Computed values

Pca2₁ ZrO₂ with Mg on 3.12% and Ta on 6.25% of the cation sites, σ = 0, Zr₂₉Ta₂MgO₆₄ SQS (one configuration), homogeneous P reversal through Pbcm, O anions traversing the metal planes by DFT-PBEsol (remark: not checked against measurements) => polarisation switching barrier 133.2 meV per formula unit, reaction energy of polarization switching, E_final − E_initial, without dopant rearrangement -0.9 meV per formula unit, ferroelectric polarization P_s along c, half of the total reversal 2P_s 67.2 μC/cm2
bulk CuBr (space group F-43m), etch reaction CuBr(s) + 2 PMe3(g) → CuBr(PMe3)2(g) by ωB97M-V//r²SCAN+rVV10 (remark: only r2SCAN+rVV10 has a lab check's verdict) => energy of the overall reaction per atom removed -0.65 eV
a-InGaZnO (In:Ga:Zn = 3:1:1), O atom (neighbours Ga at 1.82 Å (which has 4 O), In at 2.11 Å (6 O), In at 2.19 Å (5 O)), quenched, defect-free, sample ID 7, 1 eV broadening applied, energy calibrant: measured ZnO peak by r²SCAN with half a core hole (remark: not checked against measurements; a learned potential made the glass) => absolute height of the 1st of 2 peaks in the oxygen K-edge absorption spectrum 1.18 Mb, oxygen K-edge photoabsorption cross section at peak 2 of 2 0.94 Mb
amorphous In-Zn oxide (In:Zn = 5:1), O atom (bonded to 3 In and 1 Zn; 2.94 Å from the defect) at interstitial H (charge +1; as a hydroxyl; nearest metals Zn at 2.3 Å, Zn at 2.3 Å, In at 2.5 Å, In at 2.6 Å and In at 2.7 Å) by DFT-r2SCAN (remark: such values missed their lab check; a learned potential made the glass; the sign means little, as η is near 1) => ¹⁷O quadrupole coupling C_Q (eQV_zz/h) 2.77 MHz, EFG asymmetry parameter η 0.93